Calculated properties

At the ωB97M-V/C-PCM//B3LYP-D4 level, the aqueous cleavage of the Si-O bond of SiF3-OSi(OH)2F (a cluster model of SiO2) by OH⁻ (3 further explicit waters, etchant at 1 mol/L, associative path) (remark: this method missed its lab check) shows a ΔG_RC relative to isolated reactants (T = 25 °C) of -35.8 kJ mol⁻¹, a Gibbs free energy of the first intermediate (adduct) relative to the separated reactants at 25 °C of -41.9 kJ mol⁻¹, a TS2 free energy vs. free reactants (2 H transfers, 25 °C) of -41.6 kJ mol⁻¹, a Gibbs free energy of the second intermediate (adduct) relative to the separated reactants at 25 °C of -104.1 kJ mol⁻¹, a free-energy change at 25 °C on going from the isolated reactants to the third transition state (formation of the Si-O bond) of -68.1 kJ mol⁻¹ and a Gibbs free energy of the third intermediate (adduct) relative to the separated reactants at 25 °C of -75.1 kJ mol⁻¹.
At the LC-ωPBE-D3(BJ)/SMD//B3LYP-D4 level, the aqueous oxidation of the Si-Si bond of Si(OH)3-SiH3 (a cluster model of silicon) by peracetic acid with HF (3 more explicit waters, c(etchant) = 1 mol/L, etchant preassembled, oxidation in multiple steps) (remark: this method missed its lab check) shows a ΔG_RC relative to isolated reactants (T = 25 °C) of 13.5 kJ mol⁻¹, a ΔG(separated reactants → TS1) for Si-O formation with 2 H transfers at 25 °C of 67.3 kJ mol⁻¹, a free energy of the adduct intermediate relative to the isolated reactants at 25 °C of 64.8 kJ mol⁻¹, a second transition-state free energy at 25 °C for silicon–oxygen bond formation with hydrogen transfer and cleavage of the Si–Si and O–O bonds, referenced to infinitely separated reactants of 93.3 kJ mol⁻¹ and a free energy of the product complex with respect to the isolated reactants at 25 °C of -530.8 kJ mol⁻¹.